Computed values

Co2RhPt (P2/m, #10) by r²SCAN → net magnetization 1.35 μB per atom
NaBiO3 (sodium bismuthate(V)) (P-31c, #163) by r²SCAN+rVV10 → net magnetization 0.00 μB per atom
Cu2HgIn2S5 (Cm, #8) by HSE → net magnetization 0.00 μB per atom
BeCoAlO4 (P4_122, #91) by r²SCAN → net magnetization 0.00 μB per atom
NaSn2Sb2 (R-3m, #166) by r²SCAN+rVV10 → net magnetization 0.00 μB per atom
Zn6Al10B (R3m, #160) by r²SCAN → net magnetization 0.00 μB per atom
Y6NiGa3Ge2 (P2_1/m, #11) by r²SCAN (remark: the magnetic order is undecided) → net magnetization 0.12 μB per atom
BaNi2AsP (I4mm, #107) by r²SCAN → net magnetization 0.00 μB per atom